Computed values

compound	space group	theory	remark	highest phonon wavenumber at q = 0 (without LO–TO splitting) [cm^-1]
KRbAuBr3Cl	Pm	PBEsol	without LO-TO splitting	239